DFT results

Ti2Pd8P in Immm was studied in r²SCAN, where its mean Bader charge (Ti) equals 1.59 e, its mean Bader charge (Pd) equals -0.41 e and its mean Bader charge (P) equals 0.10 e. Within r²SCAN, LaCu6Zn6 in Immm is found to have a mean Bader charge (La) of 1.45 e, a mean Bader charge (Cu) of -0.26 e and a mean Bader charge (Zn) of 0.02 e. BaAg3Si2 in C2/m was studied in r²SCAN, where its mean Bader charge (Ba) equals 1.25 e, its mean Bader charge (Ag) equals -0.22 e and its mean Bader charge (Si) equals -0.29 e. La2Pt3AlGe4 in P-4m2 was studied in r²SCAN, where its mean Bader charge (La) equals 1.61 e, its mean Bader charge (Pt) equals -1.30 e, its mean Bader charge (Al) equals 1.51 e and its mean Bader charge (Ge) equals -0.21 e. BaAgAu2Si in P4/mmm was studied in r²SCAN, where its mean Bader charge (Ba) equals 1.39 e, its mean Bader charge (Ag) equals -0.31 e, its mean Bader charge (Au) equals -0.87 e and its mean Bader charge (Si) equals 0.66 e. TiNb3O6 in R-3 was studied in r²SCAN+U, where its mean Bader charge (Ti) equals 2.35 e, its mean Bader charge (Nb) equals 1.74 e and its mean Bader charge (O) equals -1.26 e. Within r²SCAN, Ti2Nb5Rh in Pbam is found to have a mean Bader charge (Ti) of 1.04 e, a mean Bader charge (Nb) of -0.10 e and a mean Bader charge (Rh) of -1.59 e. U2Cu2As3O in P4/nmm was studied in r²SCAN, where its mean Bader charge (U) equals 1.89 e, its mean Bader charge (Cu) equals 0.13 e, its mean Bader charge (As) equals -0.91 e and its mean Bader charge (O) equals -1.31 e.